{"formula": "CsCdBi", "sg": "P4/nmm", "xc": "DFT-PBEsol", "formation energy per atom [eV/atom]": -0.35}
{"formula": "tetragonal GeZr2", "sg": "P4/nmm", "xc": "vdW-DF2", "formation energy per atom [eV/atom]": -0.48}
{"formula": "orthorhombic CdS2Te2Zn3", "sg": "Amm2", "xc": "DFT-r2SCAN", "formation energy per atom [eV/atom]": -0.68}
{"formula": "Ga4C2SSe", "sg": "I-4", "xc": "DFT-r2SCAN", "remark": "doubtful: two programs disagree under PBEsol", "formation energy per atom [eV/atom]": -0.24}
{"formula": "rhombohedral NaS2Y", "sg": "R-3m", "xc": "PET-OMAD-S (machine-learned potential)", "formation energy per atom [eV/atom]": -1.90}
{"formula": "monoclinic Bi3Ge2Mg2P", "sg": "C2", "xc": "DFT-PBEsol", "formation energy per atom [eV/atom]": 0.02}
{"formula": "orthorhombic AgCa2Ge4Mn3", "sg": "C222", "xc": "DFT-PBEsol", "remark": "doubtful", "formation energy per atom [eV/atom]": -0.33}
{"formula": "trigonal AlCu3Ni2", "sg": "P3m1", "xc": "PET-OMat-S (machine-learned potential)", "formation energy per atom [eV/atom]": -0.05}